Simulation summary

crystal	space group	system	functional	remark	directionally averaged hole effective mass (harmonic mean) [m_0]
Cd2Mg4S2Te3Se	Cm, No. 8	-	GGA-PBEsol	-	0.318
USbAsO6	C2/m	2 + 2 superlattice	HSE06+D3(BJ)	-	1.098
delafossite CuInO2	-	-	PBEsol+U	doubtful	1.984
SiGeSe2S2	P1, No. 1	1 + 1 superlattice	vdW-DF-C09	doubtful	0.636
AgAlGaS3Br	Cm, No. 8	1 + 1 superlattice	r²SCAN	doubtful	1.159
Ga4P2AsSb	I-4, No. 82	-	LDA	-	0.133
RbKCu2C4	P-4m2, No. 115	1 + 1 superlattice	GGA-PBEsol	doubtful	1.106
Ba2MoWO8	I-4, No. 82	1 + 1 superlattice	TASK	doubtful	3.446
Na2Sr2ZnHgBi2	P-4m2	1 + 1 superlattice	r²SCAN	-	0.203
Mg2Zn2SSe3	Fmm2, No. 42	3 + 3 superlattice	GGA-PBEsol	-	0.482
Cu2AlGaTe4	I-4, No. 82	1 + 1 superlattice	GGA-PBEsol	-	0.175
B2AsP	P-4m2, No. 115	1 + 1 superlattice	GFN1-xTB (tight binding)	-	0.215
Zn2Ga2O5	R3m	-	r²SCAN	-	1.299
BaSr2TeSeS	P1	2 + 2 superlattice	GGA-PBEsol	-	0.466
Tl2Ag2SeS	P4mm, No. 99	1 + 1 superlattice	GGA-PBEsol	doubtful: the gap is so narrow that the bands may be inverted	0.610
Mg3Cd3S2Te4	Cm, No. 8	-	r²SCAN	-	0.374
Ga4PN2Sb	I-4, No. 82	-	GGA-PBEsol	-	0.368
Al2Te3	I41md	-	r²SCAN	-	0.455
RbLaS2	R-3m, No. 166	-	HSE06	-	0.731
Cs2BaSrSb2	Pmma, No. 51	2 + 2 superlattice	mBEEF	-	1.494
MgHgS2	I-42d	-	r²SCAN	-	0.574
B2SbP	Pmc21, No. 26	-	HSE06	-	0.316
PNBr2	Cmc21, No. 36	-	r²SCAN+D3(BJ)	-	1.800
4H-SnSe2	-	-	MVS	-	0.532
Ag2ScAlO4	P2/m, No. 10	1 + 1 superlattice	mBJ	-	1.108
ZrSnPt2S2Se6	Pm, No. 6	1 + 1 superlattice	r²SCAN+rVV10	-	0.583
Al2NbVO8	F-43m, No. 216	1 + 1 superlattice	r²SCAN	-	1.568
Li3AgH4Se2S2	P2, No. 3	2 + 2 superlattice	LMBJ	-	2.124
rock-salt SrO	Fm-3m, No. 225	-	MVS	-	0.918
CuAlBr4	I-4, No. 82	-	GGA-PBEsol	doubtful	3.231
CsRbHfF4Br2	P2/m, No. 10	2 + 2 superlattice	WC	doubtful	4.350
Sc2InAlN4	Pm, No. 6	-	r²SCAN	doubtful	1.071